Calculated properties

- La2Fe17 (space group R-3m), -2% biaxial strain in the (0001) plane: GGA-PBEsol (0001) out-of-plane strain 2.241 %
- NaLiSc2S4 (space group P3m1), -4.5% biaxial strain in the (0001) plane: HSE (0001) out-of-plane strain 2.100 %
- MnCo3 (space group P6_3/mmc), +1% biaxial strain in the (0001) plane: GGA-PBEsol (0001) out-of-plane strain -0.577 %
- Pt2Ni3Pb4 (space group P3m1), -2.25% biaxial strain in the (0001) plane: r²SCAN (0001) out-of-plane strain 1.767 %
- TaV2MoO6 (space group R3), +1.6% biaxial strain in the (0001) plane: r²SCAN (0001) out-of-plane strain -1.839 %
- TiIrCuAl5 (space group P3m1), +1% biaxial strain in the (0001) plane: r²SCAN (0001) out-of-plane strain -1.076 %
- In2Sn7 (space group P-31m), +1% biaxial strain in the (0001) plane: r²SCAN (0001) out-of-plane strain -0.746 %
- In5AsSb4 (space group R3m), +3% biaxial strain in the (0001) plane: r²SCAN (0001) out-of-plane strain -1.690 %
- Sn3Ge12Si (space group R3m), -0.8% biaxial strain in the (0001) plane: r²SCAN (0001) out-of-plane strain 0.322 %
- Ba2PdNiSb2 (space group P-6m2), -1.2% biaxial strain in the (0001) plane: GGA-PBEsol (0001) out-of-plane strain 0.963 %
- Sc3VRu4 (space group R-3m), +1.5% biaxial strain in the (0001) plane: r²SCAN (0001) out-of-plane strain -1.435 %
- Cd5SSeTe3 (space group R3m), +3% biaxial strain in the (0001) plane: HSE (0001) out-of-plane strain -2.271 %